DFT results

crystal, case, theory, saddle-point distance R(Si···N) of the bond formed in the reaction [Å], saddle-point distance R(Si···Al) of the bond formed in the reaction [Å], Si-Si distance at the transition state (a bond that the reaction breaks) [Å], imaginary wavenumber of the transition state (lower limit) [1/cm]
clean AlN(11-20), "reaction Si2H6(g) → SiH3* + SiH3* (dissociative adsorption; SiH3 goes to the N atom and SiH3 to the Al atom) at two bonded surface atoms (bare Al and bare N), 1.07 nm² cell", r²SCAN+rVV10, 1.74, 2.51, 2.84, 334